Within r2SCAN+rVV10, NdSe(100)/KN$_3$(001) is found to have a shortest nearest-neighbour distance across the interface of 2.73 Å and an interface dipole potential step ΔV of 0.146 eV.
Within r2SCAN+rVV10, Al(111)/TiO$_2$(110) [P4$_2$/mnm], coincidence cell 3 (remark: this method failed a lab check: work of separation) is found to have an interfacial work of separation of 1.10 J m⁻².
Within r2SCAN+rVV10, Ta(110)/CaZn$_2$As$_2$(0001) is found to have a shortest nearest-neighbour distance across the interface of 2.59 Å and an interface dipole potential step ΔV of 1.14 eV.
Li(110) on top of Hf-ended orthorhombic perovskite-structured SrHfO$_3$(101) was studied in r2SCAN+rVV10 (remark: this method failed a lab check: a work of adhesion's change between two substrates), where its interfacial work of separation equals 1.19 J m⁻², its metal–substrate work of adhesion W$_a$ (not exceeding 2σ_metal) equals 1.10 J m⁻² and its wetting angle equals 0 degrees.
RbH(100)/WSe$_2$(0001) was studied in r2SCAN+rVV10, where its interfacial work of separation equals 0.267 J m⁻², its shortest nearest-neighbour distance across the interface equals 3.59 Å and its interface dipole potential step ΔV equals -0.719 eV.
Within r2SCAN+rVV10, R32 Ni3Se2(10-11) on I4/mmm Ba3In2O6(001), fit 2 is found to have a shortest nearest-neighbour distance across the interface of 1.93 Å and an interface dipole potential step ΔV of 1.55 eV.
Pm-3m TmTl(100) on Fm-3m Ba2MgWO6(100) was studied in r2SCAN+rVV10 (remark: this method failed a lab check: work of separation), where its interfacial work of separation equals 3.33 J m⁻².
Within r2SCAN meta-GGA, Sr$_6$CaH$_{12}$ (R-3) is found to have a formation energy per atom of -0.57 eV atom⁻¹.
B$_{13}$C$_2$(0001)/Ru(0001), coincidence cell 2 was studied in r2SCAN+rVV10, where its interfacial work of separation equals 5.52 J m⁻², its shortest nearest-neighbour distance across the interface equals 2.12 Å and its Φ(B$_{13}$C$_2$) − Φ(Ru) equals -0.348 eV.
a LaOCl(001)/CsAu(110) junction was studied in r2SCAN+rVV10 with HSE06 band edges, where its valence band offset ΔE$_v$ (positive if lower in CsAu) equals -3.79 eV and its conduction band offset ΔE$_c$ (positive if lower in CsAu) equals 0.740 eV.
ThRh$_3$(100)/ThP(100), coincidence cell 2 was studied in r2SCAN+rVV10, where its interfacial work of separation equals 3.81 J m⁻², its shortest nearest-neighbour distance across the interface equals 2.26 Å and its Φ(ThRh$_3$) − Φ(ThP) equals 1.98 eV.
the SrZrO$_3$/KTaO$_3$ heterojunction grown on LaScO$_3$(001) was studied in a dielectric-dependent hybrid+SOC (remark: this method failed a lab check: barrier for electrons), where its conduction band offset ΔE$_c$ (positive if lower in SrZrO$_3$) equals -1.82 eV.
Within r2SCAN+rVV10, P63/mmc TaS2(0001) on Pbcn MgTe2O5(110) (remark: this method failed a lab check: work of separation) is found to have an interfacial work of separation of 0.263 J m⁻².
Within r2SCAN+rVV10, Ta(100)/BeAl$_2$O$_4$(100) is found to have a shortest nearest-neighbour distance across the interface of 2.11 Å and an interface dipole potential step ΔV of 1.33 eV.
Within r2SCAN+rVV10, I41/amd Mo2N(001) on P42/mnm MgTa2O6(100) (remark: this method failed a lab check: work of separation) is found to have an interfacial work of separation of 1.37 J m⁻².
Within r2SCAN+rVV10 with HSE06 band edges, MgCl$_2$/SnS bilayer is found to have a conduction band offset ΔE$_c$ (positive if lower in SnS) of 1.11 eV.